First-principles data

| Crystal | Space group | Functional | Result |
|---|---|---|---|
| In3GaS3Se3 | R3 | SevenNet-l3i5 (machine-learned potential) | B0 62 GPa |
| rhombohedral Lu2N | R-3m | DFT (r2SCAN) | ρ 10.89 g/cm3; average nearest-neighbor distance 2.347 Å; lattice parameter a 3.379 Å; c-axis lattice parameter 16.84 Å; mean bond length between the Lu site and its 3 nearest neighbours 2.347 Å |